DFT results

| Compound | Symmetry | Method | Result |
|---|---|---|---|
| Na4CaP6O18 | C2/c | r²SCAN | net moment 0.00 μB per atom |
| YSbTe | P4/nmm, No. 129 | r²SCAN | width of the hyperbolic range of photon energy 0.48 eV; chroma C* 10; lightness L* 64; redness a* 6; yellowness b* -9; least plasma energy over polarisations 1.19 eV |
| Li2ZrS3 | Immm | r2SCAN, of the electrons alone, at long wavelengths | refractive index 2.681; birefringence 0.472 |
| RbOH·H2O | Cm, No. 8 | r²SCAN | volume 11.7 Å³ per atom |
| BaIr2AsP | P31 | HSE06 | calculated band gap 0.37 eV |
| Ni2SbTe2 | R3m | phonons alone in PBEsol, at 300 K | mean free path of electrons at 300 K 6.4 nm |
| KSrPSe3S | Pnma, No. 62 | r2SCAN+rVV10 | net moment 0.00 μB per atom |
| HgHSO4 | P-1, No. 2 | HSE06+D3 | net moment 0.00 μB per atom |